Calculated properties

| Compound | Space group | Functional | Formation energy [eV/atom] | expt. |
|---|---|---|---|---|
| O8 Tl1 W2 Y1 | #82 | DFT-r2SCAN | -2.48 | - |
| Ag2 B1 Ga1 Se4 | #82 | DFT-HSE06 | -0.37 | - |
| La2Pd | C2/m | BEEF-vdW | -0.53 | - |
| Al4 Mo5 N12 Re1 | #38 | DFT-r2SCAN | -0.88 | - |
| As3 Sc7 Se1 | #129 | DFT-r2SCAN | -1.23 | - |
| In1 Rh1 | #123 | DFT-r2SCAN | -0.52 | - |
| Ir5PtBeZnAl4 | Imm2 | DFT-r2SCAN | -0.88 | - |
| Cs2 O3 Sn1 | #36 | DFT-HSE06 | -1.52 | - |
| N3 Te6 Y7 | #162 | r2SCAN+rVV10 | -1.52 | - |
| AcPS | Pnma | r2SCAN+rVV10 | -1.91 | - |
| Al4SiCN4 | R3m | DFT-r2SCAN | -1.34 | - |
| KH4B5C2O8 | Pma2 | DFT-r2SCAN | -1.81 | - |
| Cu4 V3 | #139 | DFT-r2SCAN | 0.03 | - |
| Co4 Mn1 Pt3 | #166 | DFT-r2SCAN | -0.16 | - |
| CsTb3Ni2Cu6Si6As2 | P-4m2 | DFT-r2SCAN | -0.61 | - |
| Li2Cr2O7 | P-3 | r2SCAN+rVV10 | -1.93 | - |
| Hf4 Ni15 Zr1 | #123 | DFT-r2SCAN | -0.45 | - |
| B4 Sn1 Ta4 | #71 | DFT-r2SCAN | -0.69 | - |
| As13 Ga10 I3 | #200 | DFT-r2SCAN | -0.23 | - |
| K1 Pd1 Se1 | #14 | DFT-r2SCAN | -0.79 | - |
| Ca2 Mn1 O10 Pt1 Si2 | #13 | DFT-r2SCAN | -2.51 | - |
| Mo2 O10 Ti1 Zr1 | #2 | r2SCAN+rVV10 | -2.68 | - |
| Cs1 La2 O12 Rb1 Th2 Ti2 | #1 | DFT-r2SCAN | -3.39 | - |
| Be1 O1 | #160 | DFT-r2SCAN | -2.98 | Be1 O1 (P63mc): formation enthalpy = -610 kJ/mol (298 K) |